Simulation summary

With r²SCAN+rVV10, we obtain for the BaTl8 (22-1) surface (space group I4/mmm) a work function of 3.41 eV.
Calculations on Hf2CS MAX phase with r2SCAN yield a shear modulus of 132 GPa and a Young's modulus of 320 GPa.